formula & space group & case & method & remark & result \\
\hline
(10-10) hexagonal Co$_{3}$GeHf$_{2}$ surface & P6$_{3}$/mmc & film thickness 4.3 Å & hybrid DFT (HSE06) & doubtful: it includes the strain energy of another functional's geometry & surface energy σ 2.49 J/m^2 \\
orthorhombic C$_{5}$Ti$_{3}$Zr$_{2}$ & Immm & - & PET-OMAD-S (machine-learned potential) & - & atomic volume 11.1 Å^3/atom \\